Computed values

Calculations on tetragonal ordered SrPt₂Ge₀.₅Si₁.₅ (space group P4̄m2) with r2SCAN yield an ε2^inter(0.5 eV) of 41, an ε2^inter(0.75 eV) of 49, an ε2^inter(1 eV) of 50, an ε2^inter(1.25 eV) of 24, an ε2^inter(1.5 eV) of 24 and an ε2^inter(2 eV) of 12.